Computed values

formula & symmetry & case & method & result & measured \\
\hline
InScN2 & P3m1 & - & PET-MAD-S 1.6 (machine-learned potential) & G_VRH 47.28 GPa; E_Hill 126.7 GPa; elastic constant C11 221.4 GPa; elastic constant C12 115.7 GPa; elastic constant C13 106.0 GPa; elastic constant C33 137.7 GPa & - \\
γ-MoC & P-6m2 & at 15 GPa & PBEsol & volumetric change -3.667 % & - \\
B2 MgPd & - & (001)-plane biaxial strain: +2%, cell clamped out of plane & PBEsol & ρ0λ along c 8.703 10⁻¹⁶ Ω m²; mean biaxial stress (tension positive) 3.443 GPa & - \\
AuAg2Sn & P-6m2 & - & MACE-MPA-0 (machine-learned potential) & bulk modulus K 66 GPa & - \\
Cs3Bi & Fm-3m & - & revPBE+D3 & theoretical smallest direct gap 0.880 eV & - \\
TiSi2C3 & P3m1 & (0001)-plane biaxial strain: +1.5%, cell clamped out of plane & HSE06 & theoretical band-gap energy 2.1 eV & - \\
Au & I4/mmm & - & r2SCAN & density of electronic states g(E) within roughly 0.2 eV on either side of the Fermi level 0.270 states/eV per atom; avg. Fermi velocity vF 14.31 10⁵ m/s; directionally averaged bare plasma frequency 9.143 eV; Drude ħω_p (ab-plane component) 9.154 eV; free-carrier plasma energy in the c direction 9.122 eV; direction-averaged resistivity scaling figure of merit (ρ0λ) 8.554 10⁻¹⁶ Ω m² & Au (Fm-3m): plasma energy 8.7 eV, plasma energy 8.6 eV (Drude fit to optical data), plasma energy 9 eV \\
WRuN & P4/nmm & - & PBEsol & ρ0λ along c 16.53 10⁻¹⁶ Ω m² & - \\